DFT results

PBE+D3(BJ) predicts that an atomically thin sheet of rhombohedral antimony triselenide in R-3m (3L) has an energy of cleavage of 0.42 J m-2. PBE+D3(BJ) predicts that an atomically thin sheet of rhombohedral BiSbSeTe₂ in R3m (1-layer slab) has an energy of cleavage of 0.47 J m-2. PET-MAD-S 1.6+D3(BJ) (machine-learned potential) predicts that a sheet of HfNCl in Pmmn (2 layers) has an energy of cleavage of 0.23 J m-2. r2SCAN+rVV10 gives an atomically thin sheet of orthorhombic carbon (C) in Fmmm (5L) (remark: doubtful) an energy of cleavage of 0.45 J m-2. rev-vdW-DF2 gives a sheet of TlF-I in P4/nmm (2 layers) an energy of cleavage of 0.23 J m-2. r2SCAN+D3(BJ) gives an atomically thin sheet of rhombohedral BiSbSe₂Te in R3m (2L) an energy of cleavage of 0.33 J m-2. LDA predicts that an atomically thin sheet of tetragonal ordered SbOBr₀.₅I₀.₅ in P4mm (1-layer slab) has an energy of cleavage of 0.17 J m-2. PBE+D3(BJ) gives an atomically thin sheet of monoclinic molybdenum ditelluride (2L) an energy of cleavage of 0.61 J m-2.